Ti8In [I4/mmm], (001) surface, 5.9 Å film / SG4 / near-Fermi-level density of states (DOS, window half-width ≈ 0.2 eV): 1.301 states/eV per atom
Ni2ZrGe2 [I4/mmm], (100) surface, 7.6 Å film / r2SCAN / near-Fermi-level density of states (DOS, window half-width ≈ 0.2 eV): 0.896 states/eV per atom
In$_3$AlSb$_4$ [P$\bar{1}$], neutral H in an interstitial position, 32-atom cell, from the pure elements / WC (remark: doubtful: it includes the strain energy of another functional's geometry) / energy of formation: 0.62 eV
CdHg$_4$SeTe$_4$(010) surface [Imm2], 9.1 Å film / r2SCAN / calculated band gap: 0.92 eV